r2SCAN+rVV10 and r2SCAN predicts that ordered Cd₀.₈₇₅Zn₀.₁₂₅Te (#216) has an elastic constant (C11) of 55.2 GPa, an elastic constant (C12) of 38.0 GPa and an elastic constant (C44) of 20.5 GPa.